Computed values

Within vdW-DF2, NbWSi2C4 [P3m1] (remark: doubtful: it includes the strain energy of another functional's geometry) is found to have an enthalpy of formation of 0.06 eV per atom.
Within DFT-PBEsol, TaCo4Al5 [P4/mmm] is found to have an enthalpy of formation of -0.54 eV per atom.
HfIn2 [I41/amd] was studied in DFT-PBEsol, where its enthalpy of formation equals -0.20 eV per atom.
Within DFT-PBEsol, Cu2SiS3 [Cmc2_1] is found to have an enthalpy of formation of -0.50 eV per atom.
Zr6N6Te2S [P-31m] was studied in WC (remark: doubtful: it includes the strain energy of another functional's geometry), where its enthalpy of formation equals -1.82 eV per atom.
Within hybrid DFT (HSE06), Cs2GeSeTe [P2_1/m] (remark: doubtful: it includes the strain energy of another functional's geometry) is found to have an enthalpy of formation of -0.81 eV per atom.
KLi2Sb [Pmmn] was studied in PET-OMat-S (machine-learned potential), where its enthalpy of formation equals -0.57 eV per atom.
Nb2RuAl3 [P6_3/mmc] was studied in optB88-vdW (remark: doubtful: it includes the strain energy of another functional's geometry), where its enthalpy of formation equals -0.42 eV per atom.
Nb6WIr [Amm2] was studied in r2SCAN+SOC, where its enthalpy of formation equals -0.23 eV per atom.
Within LAK, palladium(II) oxychloride (Pd2OCl2) [I4_1/amd] (remark: doubtful: it includes the strain energy of another functional's geometry) is found to have an enthalpy of formation of -0.79 eV per atom.
AlInSe2 [Cm] was studied in r2SCAN+D3(BJ), where its enthalpy of formation equals -0.76 eV per atom.
TlHgInBrCl5 [P1] was studied in LAK (remark: doubtful: it includes the strain energy of another functional's geometry), where its enthalpy of formation equals -1.20 eV per atom.